Within r2SCAN+rVV10, HgZn3Se4 [Pmn21] is found to have a phonon free energy at 50 K of 25 meV atom⁻¹, a phonon free energy at 100 K of 19 meV atom⁻¹, a phonon free energy at 200 K of -5 meV atom⁻¹, a phonon free energy at 298 K of -41 meV atom⁻¹, a phonon free energy at 600 K of -194 meV atom⁻¹ and a phonon free energy at 1000 K of -456 meV atom⁻¹. Within r²SCAN, Gd2S3-type Y2O3 [Pnma] is found to have a phonon free energy at 50 K of 58 meV atom⁻¹, a phonon free energy at 100 K of 56 meV atom⁻¹, a phonon free energy at 200 K of 47 meV atom⁻¹, a phonon free energy at 298 K of 29 meV atom⁻¹, a phonon free energy at 600 K of -62 meV atom⁻¹ and a phonon free energy at 1000 K of -241 meV atom⁻¹. Within r2SCAN+rVV10, Ba3InS4Cl [I4/mcm, no. 140] is found to have a phonon free energy at 50 K of 26 meV atom⁻¹, a phonon free energy at 100 K of 21 meV atom⁻¹, a phonon free energy at 200 K of -3 meV atom⁻¹, a phonon free energy at 298 K of -39 meV atom⁻¹, a phonon free energy at 600 K of -190 meV atom⁻¹ and a phonon free energy at 1000 K of -449 meV atom⁻¹. gallium tantalate [Pna2_1, no. 33] was studied in r²SCAN, where its phonon free energy at 50 K equals 71 meV atom⁻¹, its phonon free energy at 100 K equals 70 meV atom⁻¹, its phonon free energy at 200 K equals 62 meV atom⁻¹, its phonon free energy at 298 K equals 47 meV atom⁻¹, its phonon free energy at 600 K equals -34 meV atom⁻¹ and its phonon free energy at 1000 K equals -196 meV atom⁻¹. VO(OH)2 [C2/c] was studied in r2SCAN+U+rVV10, where its phonon free energy at 50 K equals 155 meV atom⁻¹, its phonon free energy at 100 K equals 155 meV atom⁻¹, its phonon free energy at 200 K equals 150 meV atom⁻¹, its phonon free energy at 298 K equals 141 meV atom⁻¹, its phonon free energy at 600 K equals 87 meV atom⁻¹ and its phonon free energy at 1000 K equals -30 meV atom⁻¹. Within r2SCAN+rVV10, chromium silicon telluride [R-3, no. 148] is found to have a phonon free energy at 50 K of 31 meV atom⁻¹, a phonon free energy at 100 K of 26 meV atom⁻¹, a phonon free energy at 200 K of 4 meV atom⁻¹, a phonon free energy at 298 K of -28 meV atom⁻¹, a phonon free energy at 600 K of -170 meV atom⁻¹ and a phonon free energy at 1000 K of -416 meV atom⁻¹. Within r²SCAN, BaIn2O4 [P2_1/m, no. 11] is found to have a phonon free energy at 50 K of 52 meV atom⁻¹, a phonon free energy at 100 K of 50 meV atom⁻¹, a phonon free energy at 200 K of 38 meV atom⁻¹, a phonon free energy at 298 K of 17 meV atom⁻¹, a phonon free energy at 600 K of -85 meV atom⁻¹ and a phonon free energy at 1000 K of -277 meV atom⁻¹. H9Si3N [P-1, no. 2] was studied in r2SCAN+rVV10, where its phonon free energy at 50 K equals 176 meV atom⁻¹, its phonon free energy at 100 K equals 175 meV atom⁻¹, its phonon free energy at 200 K equals 168 meV atom⁻¹, its phonon free energy at 298 K equals 157 meV atom⁻¹, its phonon free energy at 600 K equals 102 meV atom⁻¹ and its phonon free energy at 1000 K equals -10 meV atom⁻¹. Within r2SCAN+U, Ni2FeAsO6 [R3] is found to have a phonon free energy at 50 K of 72 meV atom⁻¹, a phonon free energy at 100 K of 72 meV atom⁻¹, a phonon free energy at 200 K of 65 meV atom⁻¹, a phonon free energy at 298 K of 52 meV atom⁻¹, a phonon free energy at 600 K of -22 meV atom⁻¹ and a phonon free energy at 1000 K of -176 meV atom⁻¹. K4PtAs2 [R-3m, no. 166] was studied in r2SCAN+rVV10, where its phonon free energy at 50 K equals 18 meV atom⁻¹, its phonon free energy at 100 K equals 10 meV atom⁻¹, its phonon free energy at 200 K equals -20 meV atom⁻¹, its phonon free energy at 298 K equals -62 meV atom⁻¹, its phonon free energy at 600 K equals -235 meV atom⁻¹ and its phonon free energy at 1000 K equals -525 meV atom⁻¹. monoclinic lithium stannate [C2/c, no. 15] was studied in r²SCAN, where its phonon free energy at 50 K equals 65 meV atom⁻¹, its phonon free energy at 100 K equals 64 meV atom⁻¹, its phonon free energy at 200 K equals 56 meV atom⁻¹, its phonon free energy at 298 K equals 40 meV atom⁻¹, its phonon free energy at 600 K equals -43 meV atom⁻¹ and its phonon free energy at 1000 K equals -210 meV atom⁻¹. Within r²SCAN, BaCu2As2 [I4/mmm, no. 139] is found to have a phonon free energy at 50 K of 21 meV atom⁻¹, a phonon free energy at 100 K of 15 meV atom⁻¹, a phonon free energy at 200 K of -11 meV atom⁻¹, a phonon free energy at 298 K of -49 meV atom⁻¹, a phonon free energy at 600 K of -209 meV atom⁻¹ and a phonon free energy at 1000 K of -481 meV atom⁻¹. Within r²SCAN, BaTiN2 [P4/nmm, no. 129] is found to have a phonon free energy at 50 K of 60 meV atom⁻¹, a phonon free energy at 100 K of 58 meV atom⁻¹, a phonon free energy at 200 K of 46 meV atom⁻¹, a phonon free energy at 298 K of 27 meV atom⁻¹, a phonon free energy at 600 K of -70 meV atom⁻¹ and a phonon free energy at 1000 K of -255 meV atom⁻¹. Within r²SCAN, Ca6GaN5 [P6_3/mcm, no. 193] is found to have a phonon free energy at 50 K of 53 meV atom⁻¹, a phonon free energy at 100 K of 52 meV atom⁻¹, a phonon free energy at 200 K of 41 meV atom⁻¹, a phonon free energy at 298 K of 22 meV atom⁻¹, a phonon free energy at 600 K of -77 meV atom⁻¹ and a phonon free energy at 1000 K of -264 meV atom⁻¹. BaSi2P2 [P4_2mc, no. 105] was studied in r²SCAN, where its phonon free energy at 50 K equals 46 meV atom⁻¹, its phonon free energy at 100 K equals 43 meV atom⁻¹, its phonon free energy at 200 K equals 29 meV atom⁻¹, its phonon free energy at 298 K equals 5 meV atom⁻¹, its phonon free energy at 600 K equals -108 meV atom⁻¹ and its phonon free energy at 1000 K equals -316 meV atom⁻¹. Within r²SCAN, langasite-type SNGS is found to have a phonon free energy at 50 K of 73 meV atom⁻¹, a phonon free energy at 100 K of 72 meV atom⁻¹, a phonon free energy at 200 K of 62 meV atom⁻¹, a phonon free energy at 298 K of 45 meV atom⁻¹, a phonon free energy at 600 K of -41 meV atom⁻¹ and a phonon free energy at 1000 K of -209 meV atom⁻¹. SrPd(PO4)2 [C2/c, no. 15] was studied in r²SCAN, where its phonon free energy at 50 K equals 89 meV atom⁻¹, its phonon free energy at 100 K equals 88 meV atom⁻¹, its phonon free energy at 200 K equals 80 meV atom⁻¹, its phonon free energy at 298 K equals 66 meV atom⁻¹, its phonon free energy at 600 K equals -9 meV atom⁻¹ and its phonon free energy at 1000 K equals -160 meV atom⁻¹. Within r2SCAN+U, Mg2ZnMnO4 [I-42m, no. 121] is found to have a phonon free energy at 50 K of 66 meV atom⁻¹, a phonon free energy at 100 K of 65 meV atom⁻¹, a phonon free energy at 200 K of 57 meV atom⁻¹, a phonon free energy at 298 K of 41 meV atom⁻¹, a phonon free energy at 600 K of -42 meV atom⁻¹ and a phonon free energy at 1000 K of -208 meV atom⁻¹. CrTeS4 [P2/m] was studied in r2SCAN+rVV10, where its phonon free energy at 50 K equals 40 meV atom⁻¹, its phonon free energy at 100 K equals 38 meV atom⁻¹, its phonon free energy at 200 K equals 24 meV atom⁻¹, its phonon free energy at 298 K equals 1 meV atom⁻¹, its phonon free energy at 600 K equals -113 meV atom⁻¹ and its phonon free energy at 1000 K equals -323 meV atom⁻¹. Within r2SCAN+rVV10, spinel Dy2CdS4 is found to have a phonon free energy at 50 K of 33 meV atom⁻¹, a phonon free energy at 100 K of 28 meV atom⁻¹, a phonon free energy at 200 K of 9 meV atom⁻¹, a phonon free energy at 298 K of -21 meV atom⁻¹, a phonon free energy at 600 K of -155 meV atom⁻¹ and a phonon free energy at 1000 K of -392 meV atom⁻¹. Cu3ScS3 [R-3, no. 148] was studied in r²SCAN, where its phonon free energy at 50 K equals 34 meV atom⁻¹, its phonon free energy at 100 K equals 30 meV atom⁻¹, its phonon free energy at 200 K equals 12 meV atom⁻¹, its phonon free energy at 298 K equals -17 meV atom⁻¹, its phonon free energy at 600 K equals -148 meV atom⁻¹ and its phonon free energy at 1000 K equals -381 meV atom⁻¹. Within r2SCAN+U, PdCrSbO6 [P4_2nm, no. 102] is found to have a phonon free energy at 50 K of 77 meV atom⁻¹, a phonon free energy at 100 K of 76 meV atom⁻¹, a phonon free energy at 200 K of 70 meV atom⁻¹, a phonon free energy at 298 K of 57 meV atom⁻¹, a phonon free energy at 600 K of -16 meV atom⁻¹ and a phonon free energy at 1000 K of -167 meV atom⁻¹. YSc2In3Se6 [C2/m, no. 12] was studied in r2SCAN+rVV10, where its phonon free energy at 50 K equals 21 meV atom⁻¹, its phonon free energy at 100 K equals 14 meV atom⁻¹, its phonon free energy at 200 K equals -14 meV atom⁻¹, its phonon free energy at 298 K equals -54 meV atom⁻¹, its phonon free energy at 600 K equals -219 meV atom⁻¹ and its phonon free energy at 1000 K equals -498 meV atom⁻¹. Within r²SCAN, Na3B20 [Cmmm, no. 65] is found to have a phonon free energy at 50 K of 113 meV atom⁻¹, a phonon free energy at 100 K of 113 meV atom⁻¹, a phonon free energy at 200 K of 109 meV atom⁻¹, a phonon free energy at 298 K of 101 meV atom⁻¹, a phonon free energy at 600 K of 49 meV atom⁻¹ and a phonon free energy at 1000 K of -69 meV atom⁻¹.